DFT results

GGA-PBEsol gives a tetragonal ScGeO(100) slab (P4/nmm) (5.5 Å film) (remark: doubtful) a density of states N(E) averaged over approximately E_F ± 0.2 eV of 0.269 states/eV per atom.
TPSS predicts that trigonal Pt2AgS3 (P-3m1) (remark: doubtful: it includes the strain energy of another functional's geometry) has a ΔH_f of -0.23 eV per atom.
r²SCAN predicts that Y substituting for Ca in CaTi2O4 (Cmcm) (1 in 6) has a lattice parameter a of 3.093 Å, a lattice parameter b of 9.674 Å, a c lattice constant of 10.03 Å, a ⟨d⟩ from the doped site to its 6 NNs of 2.311 Å and a lattice volume change on a per-atom basis of 0.371 %.
HSE03 predicts that a 2D form of SrO4Cl2 has an E_vac − E_CBM of 1.21 eV.
r2SCAN+D3(BJ) predicts that a substitutional Al impurity at the W site (Al_{W}) (site 2 of 2) in trigonal W2V2S5Se3 (P3m1) (1 in 6) has a density of states N(E) averaged over approximately E_F ± 0.4 eV of 0.305 states/eV per atom, a degree of spin polarisation around E_F of -19.62 %, a net spin magnetization integrated over the cell of 5.743 μB and a largest on-site spin moment of 0.992 μB.
GGA-PBEsol predicts that a neutral Ca vacancy defect (Vac_{Ca}) in monoclinic CaIrNi (C2/m) (36-atom cell) has a density of states N(E) averaged over approximately E_F ± 0.4 eV of 0.823 states/eV per atom.
GGA-PBEsol predicts that orthorhombic LaZnSi (F222) has a lattice parameter a of 5.985 Å, a lattice parameter b of 5.986 Å, a c lattice constant of 14.43 Å, a mass per unit volume of 5.970 g/cc, an avg. NN distance r_NN of 2.669 Å and an average bond length from Si to its 3 closest atoms of 2.413 Å.
GGA-PBEsol predicts that an orthorhombic Zr5FePt2(100) slab (Pbam) (7.2 Å film) has a density of states N(E) averaged over approximately E_F ± 0.2 eV of 0.706 states/eV per atom.
HSE gives the (100) facet of tetragonal Li2PtF6 (lithium hexafluoroplatinate(IV)) (P42/mnm) (7.0 Å film) an E_vac − E_CBM of 8.39 eV.
GGA-PBEsol predicts that a neutral vanadium-on-Ti antisite defect (site 4 of 4) in orthorhombic Ti4TaV3Si8 (Pmm2) (32-atom cell, from the pure elements) has an energy of formation of 0.47 eV.
SevenNet-0+D3(BJ) (machine-learned potential) gives the (10-10) surface of Cd6SSe5 (P31m) (19.2 Å film) a surface energy σ of 0.43 J/m^2.
GGA-PBEsol predicts that an orthorhombic VHf3NbC5(010) slab (Imm2) (6.7 Å film) has a density of states N(E) averaged over approximately E_F ± 0.2 eV of 0.280 states/eV per atom.
GGA-PBEsol gives a tetragonal Cr3Pd2(110) slab (I4/mmm) (7.8 Å film) a surface energy σ of 2.39 J/m^2.
r²SCAN gives a substitutional Pb impurity at the As site (Pb_{As}) in tetragonal BaScAs (P4/nmm) (1 in 8) a density of states N(E) averaged over approximately E_F ± 0.4 eV of 0.932 states/eV per atom.
TM gives a substitutional Ni impurity at the Pt site (Ni_{Pt}) (site 1 of 2) in tetragonal Pt4Cu3 (I4/mmm) (1 in 20) a density of states N(E) averaged over approximately E_F ± 0.4 eV of 0.984 states/eV per atom.
r2SCAN+D3(BJ)+SOC predicts that monoclinic In3Al2P3Sb2 (Cm) has a calculated width of the largest electronic gap close to E_F of 0.861 eV and a calculated occupied-unoccupied gap of 0.861 eV.
MACE-MPA-0 (machine-learned potential) predicts that orthorhombic ZnIn2SnN4 (Pmm2) has a ΔH_f of 0.07 eV per atom.
LDA predicts that a neutral Ti vacancy defect (Vac_{Ti}) (next to 2 Al, 2 Mo and 8 Ti) in monoclinic Ti4MoAl3 (Cm) (32-atom cell) has a density of states N(E) averaged over approximately E_F ± 0.4 eV of 0.967 states/eV per atom.
GGA-PBEsol gives Sb substituting for Sn in Ag5InSn (P4/mmm) (1 in 4) (remark: doubtful) a substitution energy of 0.04 eV.
LDA gives tetragonal WPt3CuAg (I4/mmm) a density of states N(E) averaged over approximately E_F ± 0.4 eV of 0.651 states/eV per atom.
r²SCAN predicts that a tetragonal Y4BiTe3(100) slab (I4/mmm) (12.2 Å film) has an electron work function of 3.20 eV.
r²SCAN predicts that Br substituting for B in AlB2-type ZrB2 (P6/mmm) (1 in 16) has a ⟨d⟩ from the doped site to its 3 NNs of 2.671 Å and a lattice volume change on a per-atom basis of 9.044 %.
r²SCAN predicts that Ba2CdBi2 (Cmc21) has a volume of 40.3 Å³/atom.
BEEF-vdW gives a neutral Ga-on-N antisite defect (Ga_{N}) in hexagonal Sc4InGaN2 (P-6m2) (32-atom cell) a density of states N(E) averaged over approximately E_F ± 0.4 eV of 0.584 states/eV per atom.
r²SCAN gives a substitutional B impurity at the Te site (B_{Te}) in rock-salt gallium telluride (1 in 16) a density of states N(E) averaged over approximately E_F ± 0.4 eV of 0.343 states/eV per atom.
HSE predicts that the (11-20) surface of Ga5N2As2Sb (R3m) (3.7 Å film) has a calculated min. direct gap of 2.408 eV.
BEEF-vdW gives a tetragonal Pt3Zn2(110) slab (P4/mmm) (6.0 Å film) an electron work function of 5.21 eV.
SCAN+rVV10 predicts that a rhombohedral CaCu2Si(10-10) slab (R-3m) (5.9 Å film) (remark: doubtful: it includes the strain energy of another functional's geometry) has a surface energy σ of 1.59 J/m^2.
PBEsol+D3(BJ) predicts that an orthorhombic Ag2SiTe3(010) slab (Imm2) (19.4 Å film) has an electron work function of 4.72 eV.
HSE gives a hexagonal Ti6ZnAs2(10-10) slab (P-62m) (5.9 Å film) a calculated energy gap of 0.00 eV.
HISS+SOC predicts that a monoclinic Hf3Ni2Si4(110) slab (C2/m) (10.7 Å film) has an electron work function of 3.74 eV.
optB86b-vdW gives V10Ge7 (P-31m) a density of states N(E) averaged over approximately E_F ± 0.4 eV of 0.815 states/eV per atom.